First-principles data

compound	symmetry	case	theory	remark	result
tetragonal Ru5Co4Nb	P4/mmm	-	DFT-PBEsol	-	density 11.07 g/cm³; mean distance to the nearest neighbour 2.536 Å; lattice constant a 2.613 Å; lattice constant c 18.32 Å; mean distance from the Ru site to its first shell of neighbours 2.543 Å
HfAg8	I4/mmm	-	vdW-DF-cx	doubtful: it includes the strain energy of another functional's geometry	energy of formation 0.04 eV/atom
tetragonal MnCuSrGe2	I-4m2	uniaxial strain ∥ [001]: +1%	DFT (LDA)	-	energy relative to the unstrained cell 0.484 meV/atom; uniaxial stress, positive in tension 0.712 GPa
trigonal MoSi7C8	P3m1	-	hybrid DFT (HSE06)	-	density of states within about 0.4 eV of the Fermi level 0.077 states/eV per atom